Simulation summary

## InGe3N5 in Pm
r²SCAN results
density: 5.65 g/cm³
energy above competing phases: 48 meV/atom
cohesive energy: 4.32 eV/atom

## Y<sub>3</sub>V<sub>4</sub>Ni<sub>2</sub> in Fddd
r²SCAN results
density: 5.90 g/cm³
cohesive energy: 4.43 eV/atom
states at Fermi level: 0.976 per eV per atom

## CaV<sub>4</sub>O<sub>9</sub> in P4/n
r2SCAN+U results
density: 3.73 g/cm³
energy above competing phases: 6 meV/atom

## Y<sub>3</sub>CuAs<sub>2</sub>O<sub>2</sub> in P2<sub>1</sub>/c
r2SCAN+rVV10 results
density: 5.94 g/cm³
energy above competing phases: 69 meV/atom
cohesive energy: 5.96 eV/atom
states at Fermi level: 0.09 per eV per atom